rhombohedral potassium cerium plutonium sulfide K$_3$Ce$_3$PuS$_8$ [R-3m, No. 166] was studied in HSE06 hybrid DFT, where its calculated least direct gap equals 1.23 eV.
Within r2SCAN+U, monoclinic magnesium nickel tantalum oxide Mg$_2$NiTa$_2$O$_8$ [C2/c, No. 15] is found to have an electrons per atom (filled shells, Ni 3d) of 8.2, a band centre from the valence band top (filled shells, Ni 3d) of -2.24 eV, an electrons per atom (filled shells, Ta 5d) of 2.3, a band centre from the valence band top (filled shells, Ta 5d) of -3.88 eV, an electrons per atom (filled shells, O 2p) of 5.1 and a band centre from the valence band top (filled shells, O 2p) of -2.60 eV.
YTiN2 [R-3m] was studied in r2SCAN meta-GGA, where its width of hyperbolic range equals 0.00 eV and its mean interband ε2 from 800 to 2500 nm equals 8.5.
CsZrPS5 [P-1] was studied in r2SCAN+rVV10, where its mean Bader basin volume (Cs) equals 37.0 Å³, its mean Bader basin volume (Zr) equals 12.7 Å³, its mean Bader basin volume (P) equals 10.0 Å³ and its mean Bader basin volume (S) equals 32.2 Å³.
monoclinic potassium lead neptunium selenide K$_3$Pb$_2$NpSe$_6$ [C2/m, No. 12] was studied in r2SCAN+rVV10, where its calculated band gap equals 0.00 eV.
monoclinic erbium actinium palladium selenide ErAcPdSe$_3$ [P2$_1$/m, No. 11] was studied in r2SCAN+rVV10, where its electron mass (at 7° from a) equals 0.28 m_e, its electron mass (along b) equals 0.34 m_e and its electron mass (at 7° from the normal to the ab plane) equals 2.6 m_e.
Within r2SCAN meta-GGA, Ca6Ni2In [Immm] is found to have a mean Bader charge (Ca) of 1.16 e, a mean Bader charge (Ni) of -1.88 e and a mean Bader charge (In) of -2.56 e.
tetragonal zirconium copper phosphide Zr$_4$Cu$_3$P$_8$ [P-4m2, No. 115] was studied in r2SCAN meta-GGA, where its states at the Fermi level equals 0.26 per eV per atom.